Calculated properties

Task: estimate the HSE06 with spin–orbit coupling result for electrons in Ca3N2 (C2/m).
Answer: Seebeck coefficient α for a doping density of 1e+18/cm³ at 600 K -429 uV/K, Seebeck coefficient α for a doping density of 1e+19/cm³ at 600 K -236 uV/K and Seebeck coefficient α for a doping density of 1e+20/cm³ at 600 K -88 uV/K

Task: estimate the HSE06 with spin–orbit coupling result for electrons in the conduction band of Y$_{2}$MgSe$_{4}$ spinel.
Answer: Seebeck coefficient α for a doping density of 1e+18/cm³ at 600 K -455 uV/K, Seebeck coefficient α for a doping density of 1e+19/cm³ at 600 K -261 uV/K and Seebeck coefficient α for a doping density of 1e+20/cm³ at 600 K -101 uV/K

Q: What does r2SCAN with spin–orbit coupling give for electrons in Ag3GeF7 (Cm)?
A: The Seebeck coefficient α for a doping density of 1e+18/cm³ at 600 K is -515 uV/K, the Seebeck coefficient α for a doping density of 1e+19/cm³ at 600 K is -319 uV/K and the Seebeck coefficient α for a doping density of 1e+20/cm³ at 600 K is -140 uV/K.

Q: What does r2SCAN with spin–orbit coupling give for electrons in the conduction band of SnGeTe$_{2}$ (Pm, monoclinic) (remark: The undoped crystal's own electrons and holes change the coefficient by 10 μV/K or more up to 10¹⁸ per cm³ at 300 K, up to 10¹⁹ at 600 K and up to 10²⁰ at 900 K, and the second set's often at heavier doping and lower temperature too. Those values, of which some even have their sign reversed, hang on the gap, and on giving electrons and holes the same relaxation time. r2SCAN usually makes a gap too narrow. HSE06 gives these bands a gap of 0.16 eV)?
A: The Seebeck coefficient α for a doping density of 1e+19/cm³ at 600 K is -214 uV/K, the Seebeck coefficient α for a doping density of 1e+20/cm³ at 600 K is -172 uV/K and the Seebeck coefficient α for a doping density of 1e+21/cm³ at 600 K is -105 uV/K.

Task: estimate the HSE06 with spin–orbit coupling result for holes in BaBiO2(NO3) (Cm).
Answer: Seebeck coefficient α for a doping density of 1e+18/cm³ at 600 K 696 uV/K, Seebeck coefficient α for a doping density of 1e+19/cm³ at 600 K 498 uV/K, Seebeck coefficient α for a doping density of 1e+20/cm³ at 600 K 302 uV/K and Seebeck coefficient α for a doping density of 1e+21/cm³ at 600 K 121 uV/K

Task: estimate the r2SCAN with spin–orbit coupling result for mobile holes (h⁺) in SrAl$_{2}$O(BO$_{3}$)$_{2}$ (R$\bar{3}$c, rhombohedral) (remark: The holes are so heavy that they may hop rather than move in bands, which the calculation assumes).
Answer: Seebeck coefficient α for a doping density of 1e+18/cm³ at 600 K 845 uV/K, Seebeck coefficient α for a doping density of 1e+19/cm³ at 600 K 647 uV/K, Seebeck coefficient α for a doping density of 1e+20/cm³ at 600 K 448 uV/K and Seebeck coefficient α for a doping density of 1e+21/cm³ at 600 K 249 uV/K

Task: estimate the HSE06 with spin–orbit coupling result for electrons in Ba3In2O6 (I4/mmm).
Answer: Seebeck coefficient α for a doping density of 1e+18/cm³ at 600 K -480 uV/K, Seebeck coefficient α for a doping density of 1e+19/cm³ at 600 K -286 uV/K and Seebeck coefficient α for a doping density of 1e+20/cm³ at 600 K -118 uV/K

Q: What does r2SCAN with spin–orbit coupling give for holes in SrGaAlTe4 (P4/nbm) (remark: The undoped crystal's own electrons and holes change the coefficient by 10 μV/K or more up to 10¹⁸ per cm³ at 900 K, and the second set's often at heavier doping and lower temperature too. Those values hang on the gap, and on giving electrons and holes the same relaxation time. r2SCAN usually makes a gap too narrow. HSE06 gives these bands a gap of 1.33 eV)?
A: The Seebeck coefficient α for a doping density of 1e+18/cm³ at 600 K is 621 uV/K, the Seebeck coefficient α for a doping density of 1e+19/cm³ at 600 K is 424 uV/K, the Seebeck coefficient α for a doping density of 1e+20/cm³ at 600 K is 236 uV/K and the Seebeck coefficient α for a doping density of 1e+21/cm³ at 600 K is 85 uV/K.

Q: What does HSE06 with spin–orbit coupling give for holes in LaS2 (Pnma)?
A: The Seebeck coefficient α for a doping density of 1e+18/cm³ at 600 K is 660 uV/K, the Seebeck coefficient α for a doping density of 1e+19/cm³ at 600 K is 461 uV/K, the Seebeck coefficient α for a doping density of 1e+20/cm³ at 600 K is 264 uV/K and the Seebeck coefficient α for a doping density of 1e+21/cm³ at 600 K is 80 uV/K.

Task: estimate the HSE06 with spin–orbit coupling result for holes in ScPtP (Pnma).
Answer: Seebeck coefficient α for a doping density of 1e+18/cm³ at 600 K -16 uV/K, Seebeck coefficient α for a doping density of 1e+19/cm³ at 600 K -14 uV/K, Seebeck coefficient α for a doping density of 1e+20/cm³ at 600 K -3 uV/K and Seebeck coefficient α for a doping density of 1e+21/cm³ at 600 K 35 uV/K

Task: estimate the r2SCAN with spin–orbit coupling result for electrons in Ba2SnTe2S2 (P21/m) (remark: The undoped crystal's own electrons and holes change the coefficient by 10 μV/K or more up to 10¹⁸ per cm³ at 900 K, and the second set's often at heavier doping and lower temperature too. Those values hang on the gap, and on giving electrons and holes the same relaxation time. r2SCAN usually makes a gap too narrow. HSE06 gives these bands a gap of 1.30 eV).
Answer: Seebeck coefficient α for a doping density of 1e+18/cm³ at 600 K -522 uV/K, Seebeck coefficient α for a doping density of 1e+19/cm³ at 600 K -326 uV/K, Seebeck coefficient α for a doping density of 1e+20/cm³ at 600 K -153 uV/K and Seebeck coefficient α for a doping density of 1e+21/cm³ at 600 K -63 uV/K

Task: estimate the HSE06 with spin–orbit coupling result for electrons in the conduction band of Cs$_{2}$LiAl$_{3}$F$_{12}$ (R$\bar{3}$m, rhombohedral).
Answer: Seebeck coefficient α for a doping density of 1e+18/cm³ at 600 K -494 uV/K, Seebeck coefficient α for a doping density of 1e+19/cm³ at 600 K -299 uV/K and Seebeck coefficient α for a doping density of 1e+20/cm³ at 600 K -124 uV/K

Q: What does r2SCAN with spin–orbit coupling give for mobile holes (h⁺) in NaZn(CO$_{3}$)(OH) (Pc, monoclinic)?
A: The Seebeck coefficient α for a doping density of 1e+18/cm³ at 600 K is 792 uV/K, the Seebeck coefficient α for a doping density of 1e+19/cm³ at 600 K is 594 uV/K, the Seebeck coefficient α for a doping density of 1e+20/cm³ at 600 K is 396 uV/K and the Seebeck coefficient α for a doping density of 1e+21/cm³ at 600 K is 205 uV/K.

Task: estimate the r2SCAN with spin–orbit coupling result for electrons in the conduction band of Y$_{2}$GeO$_{5}$ (P2$_{1}$/c, monoclinic).
Answer: Seebeck coefficient α for a doping density of 1e+18/cm³ at 600 K -495 uV/K, Seebeck coefficient α for a doping density of 1e+19/cm³ at 600 K -300 uV/K and Seebeck coefficient α for a doping density of 1e+20/cm³ at 600 K -126 uV/K

Q: What does HSE06 with spin–orbit coupling give for electrons in SrNiTeO6 (P312)?
A: The Seebeck coefficient α for a doping density of 1e+18/cm³ at 600 K is -770 uV/K, the Seebeck coefficient α for a doping density of 1e+19/cm³ at 600 K is -572 uV/K, the Seebeck coefficient α for a doping density of 1e+20/cm³ at 600 K is -374 uV/K and the Seebeck coefficient α for a doping density of 1e+21/cm³ at 600 K is -185 uV/K.

Q: What does HSE06 with spin–orbit coupling give for electrons in the conduction band of LaGaO$_{3}$ (Pm$\bar{3}$m, cubic)?
A: The Seebeck coefficient α for a doping density of 1e+18/cm³ at 600 K is -550 uV/K, the Seebeck coefficient α for a doping density of 1e+19/cm³ at 600 K is -354 uV/K, the Seebeck coefficient α for a doping density of 1e+20/cm³ at 600 K is -169 uV/K and the Seebeck coefficient α for a doping density of 1e+21/cm³ at 600 K is -40 uV/K.

Task: estimate the HSE06 with spin–orbit coupling result for mobile holes (h⁺) in PbZrO$_{3}$ (R$\bar{3}$, rhombohedral).
Answer: Seebeck coefficient α for a doping density of 1e+18/cm³ at 600 K 578 uV/K, Seebeck coefficient α for a doping density of 1e+19/cm³ at 600 K 381 uV/K, Seebeck coefficient α for a doping density of 1e+20/cm³ at 600 K 196 uV/K and Seebeck coefficient α for a doping density of 1e+21/cm³ at 600 K 67 uV/K

Q: What does HSE06 with spin–orbit coupling give for electrons in the conduction band of InGa$_{2}$As$_{3}$ (Cc, monoclinic)?
A: The Seebeck coefficient α for a doping density of 1e+18/cm³ at 600 K is -220 uV/K and the Seebeck coefficient α for a doping density of 1e+19/cm³ at 600 K is -81 uV/K.

Q: What does r2SCAN with spin–orbit coupling give for holes in Sr2BN2Cl (Pnma)?
A: The Seebeck coefficient α for a doping density of 1e+18/cm³ at 600 K is 767 uV/K, the Seebeck coefficient α for a doping density of 1e+19/cm³ at 600 K is 569 uV/K, the Seebeck coefficient α for a doping density of 1e+20/cm³ at 600 K is 371 uV/K and the Seebeck coefficient α for a doping density of 1e+21/cm³ at 600 K is 177 uV/K.

Task: estimate the HSE06 with spin–orbit coupling result for electrons in the conduction band of Cs$_{2}$CO$_{3}$ (Pnma, orthorhombic).
Answer: Seebeck coefficient α for a doping density of 1e+18/cm³ at 600 K -510 uV/K, Seebeck coefficient α for a doping density of 1e+19/cm³ at 600 K -314 uV/K and Seebeck coefficient α for a doping density of 1e+20/cm³ at 600 K -137 uV/K

Task: estimate the HSE06 with spin–orbit coupling result for electrons in the conduction band of Na$_{5}$GaGe$_{2}$ (P2$_{1}$/m, monoclinic).
Answer: Seebeck coefficient α for a doping density of 1e+18/cm³ at 600 K -283 uV/K, Seebeck coefficient α for a doping density of 1e+19/cm³ at 600 K -171 uV/K and Seebeck coefficient α for a doping density of 1e+20/cm³ at 600 K -91 uV/K

Task: estimate the r2SCAN with spin–orbit coupling result for holes in K2Zr(IO3)6 (R-3).
Answer: Seebeck coefficient α for a doping density of 1e+18/cm³ at 600 K 725 uV/K, Seebeck coefficient α for a doping density of 1e+19/cm³ at 600 K 527 uV/K, Seebeck coefficient α for a doping density of 1e+20/cm³ at 600 K 329 uV/K and Seebeck coefficient α for a doping density of 1e+21/cm³ at 600 K 134 uV/K

Task: estimate the HSE06 with spin–orbit coupling result for mobile holes (h⁺) in PdS$_{2}$ (C2/m, monoclinic).
Answer: Seebeck coefficient α for a doping density of 1e+18/cm³ at 600 K 594 uV/K, Seebeck coefficient α for a doping density of 1e+19/cm³ at 600 K 400 uV/K, Seebeck coefficient α for a doping density of 1e+20/cm³ at 600 K 212 uV/K and Seebeck coefficient α for a doping density of 1e+21/cm³ at 600 K 65 uV/K

Task: estimate the r2SCAN with spin–orbit coupling result for holes in the valence band of MgCu₂SiTe₄ (I4̄2m) (remark: The undoped crystal's own electrons and holes change the coefficient by 10 μV/K or more up to 10¹⁸ per cm³ at 900 K, and the second set's often at heavier doping and lower temperature too. Those values hang on the gap, and on giving electrons and holes the same relaxation time. r2SCAN usually makes a gap too narrow. HSE06 gives these bands a gap of 1.37 eV).
Answer: Seebeck coefficient α for a doping density of 1e+18/cm³ at 600 K 562 uV/K, Seebeck coefficient α for a doping density of 1e+19/cm³ at 600 K 366 uV/K, Seebeck coefficient α for a doping density of 1e+20/cm³ at 600 K 185 uV/K and Seebeck coefficient α for a doping density of 1e+21/cm³ at 600 K 78 uV/K

Q: What does r2SCAN with spin–orbit coupling give for holes in Ag2CdO4 (I41/amd) (remark: The undoped crystal's own electrons and holes change the coefficient by 10 μV/K or more up to 10¹⁸ per cm³ at 600 K and up to 10²⁰ at 900 K, and the second set's often at heavier doping and lower temperature too. Those values, of which some even have their sign reversed, hang on the gap, and on giving electrons and holes the same relaxation time. r2SCAN usually makes a gap too narrow. HSE06 gives these bands a gap of 1.99 eV)?
A: The Seebeck coefficient α for a doping density of 1e+18/cm³ at 600 K is 591 uV/K, the Seebeck coefficient α for a doping density of 1e+19/cm³ at 600 K is 629 uV/K, the Seebeck coefficient α for a doping density of 1e+20/cm³ at 600 K is 434 uV/K and the Seebeck coefficient α for a doping density of 1e+21/cm³ at 600 K is 238 uV/K.

Task: estimate the r2SCAN with spin–orbit coupling result for electrons in the conduction band of AgZnGaSe$_{3}$ (Cm, monoclinic) (remark: The undoped crystal's own electrons and holes change the coefficient by 10 μV/K or more up to 10¹⁸ per cm³ at 900 K, and the second set's often at heavier doping and lower temperature too. Those values hang on the gap, and on giving electrons and holes the same relaxation time. r2SCAN usually makes a gap too narrow. HSE06 gives these bands a gap of 1.14 eV).
Answer: Seebeck coefficient α for a doping density of 1e+18/cm³ at 600 K -305 uV/K, Seebeck coefficient α for a doping density of 1e+19/cm³ at 600 K -136 uV/K and Seebeck coefficient α for a doping density of 1e+20/cm³ at 600 K -47 uV/K

Q: What does HSE06 with spin–orbit coupling give for mobile holes (h⁺) in YAgW$_{2}$O$_{8}$ (C2/m, monoclinic)?
A: The Seebeck coefficient α for a doping density of 1e+18/cm³ at 600 K is 734 uV/K, the Seebeck coefficient α for a doping density of 1e+19/cm³ at 600 K is 536 uV/K, the Seebeck coefficient α for a doping density of 1e+20/cm³ at 600 K is 338 uV/K and the Seebeck coefficient α for a doping density of 1e+21/cm³ at 600 K is 138 uV/K.

Q: What does r2SCAN with spin–orbit coupling give for mobile holes (h⁺) in BiAuOS (C2/m, monoclinic) (remark: The undoped crystal's own electrons and holes change the coefficient by 10 μV/K or more up to 10²⁰ per cm³ at 300 K, up to 10²⁰ at 600 K and up to 10²⁰ at 900 K, and the second set's often at heavier doping and lower temperature too. Those values hang on the overlap, and on giving electrons and holes the same relaxation time. r2SCAN can close a real gap. HSE06 gives these bands a gap of 0.03 eV)?
A: The Seebeck coefficient α for a doping density of 1e+18/cm³ at 600 K is 51 uV/K, the Seebeck coefficient α for a doping density of 1e+19/cm³ at 600 K is 55 uV/K, the Seebeck coefficient α for a doping density of 1e+20/cm³ at 600 K is 74 uV/K and the Seebeck coefficient α for a doping density of 1e+21/cm³ at 600 K is 47 uV/K.

Q: What does HSE06 with spin–orbit coupling give for electrons in ZnTaO3 (P-1)?
A: The Seebeck coefficient α for a doping density of 1e+18/cm³ at 600 K is -604 uV/K, the Seebeck coefficient α for a doping density of 1e+19/cm³ at 600 K is -407 uV/K, the Seebeck coefficient α for a doping density of 1e+20/cm³ at 600 K is -222 uV/K and the Seebeck coefficient α for a doping density of 1e+21/cm³ at 600 K is -84 uV/K.

Q: What does HSE06 with spin–orbit coupling give for mobile holes (h⁺) in Zn$_{2}$In$_{2}$S$_{5}$ (P6$_{3}$mc, hexagonal)?
A: The Seebeck coefficient α for a doping density of 1e+18/cm³ at 600 K is 612 uV/K, the Seebeck coefficient α for a doping density of 1e+19/cm³ at 600 K is 415 uV/K, the Seebeck coefficient α for a doping density of 1e+20/cm³ at 600 K is 219 uV/K and the Seebeck coefficient α for a doping density of 1e+21/cm³ at 600 K is 24 uV/K.

Q: What does r2SCAN with spin–orbit coupling give for electrons in HgZn2S3 (Fdd2)?
A: The Seebeck coefficient α for a doping density of 1e+18/cm³ at 600 K is -350 uV/K, the Seebeck coefficient α for a doping density of 1e+19/cm³ at 600 K is -168 uV/K and the Seebeck coefficient α for a doping density of 1e+20/cm³ at 600 K is -54 uV/K.

Q: What does r2SCAN with spin–orbit coupling give for electrons in the conduction band of NaGaCr$_{2}$O$_{8}$ (C2/m, monoclinic)?
A: The Seebeck coefficient α for a doping density of 1e+18/cm³ at 600 K is -764 uV/K, the Seebeck coefficient α for a doping density of 1e+19/cm³ at 600 K is -566 uV/K, the Seebeck coefficient α for a doping density of 1e+20/cm³ at 600 K is -368 uV/K and the Seebeck coefficient α for a doping density of 1e+21/cm³ at 600 K is -176 uV/K.